Simulation summary

compound; case; functional; remark; result
clean Si(001)-(2×1) with rebonded SB steps; reaction AsH2C(CH3)3(g) → AsHC(CH3)3* + H* (dissociative adsorption) at two neighbouring rebonded atoms at a step's foot (bare Si and bare Si), 4.73 nm² cell; HSE06-D3(BJ)//r2SCAN+rVV10; "r2SCAN+rVV10 missed its lab check on barriers; a structure isn't fully relaxed; the steps were kept buckled, though a level form with spins is lower in some methods"; reverse barrier 1.29 eV
amorphous SiO2 with 4.1 × 10¹⁴ F atoms/cm²; "etch step (*O)SiF3 + HF(g) + NH3(g) → *OH + NH3(g) + SiF4(g) (HF breaking the last Si-O back bond, with NH3 as the proton's relay; once the site has reacted with 1 HF), at the Si that starts bonded to F at 1.56, F at 1.57, F at 1.57 and O at 1.61 Å, whose 1.61 Å bond breaks, 1.45 nm² cell"; rev-vdW-DF2//r2SCAN+rVV10; "r2SCAN+rVV10 missed its lab check on barriers; a barrierless path may exist; a higher saddle may lie on the way; one patch of a glass that a learned potential made; one site of one small amorphous model; the saddle covers only a later part of the step; the saddle covers only part of the step; the surface is metastable, as it has a lower form"; reverse barrier from the adsorbed products 0.12 eV
silicon dangling bond backed by two Si and one O near the interface of SiO2 on Si0.75Ge0.25(001) biaxially strained to Si; 0.7 Å into the Si0.75Ge0.25 from interface 2, total charge 0, reaction: Si-H → H in one of that atom's back bonds; RPBE; "one path at one site in one model; the end is hardly a minimum; the same calculation in HSE06 missed its lab check"; "reverse barrier 0.00 eV; energy of reaction (final minus initial state) 1.71 eV"